Bi1 Pb1 Tl2 (P4mm), (110) slab by DFT (PBEsol) => workfunction 3.88 eV
S5 Sc6 Se1 (C2/m), (131) slab by DFT (r2SCAN) => workfunction 2.73 eV
barium chromate (BaCrO4) (Pnma) by DFT (r2SCAN) => magnetization M 0.00 μB per atom
Bi8VSb7O32 (P-1) by G0W0 with spin-orbit coupling => calculated E_gap 3.04 eV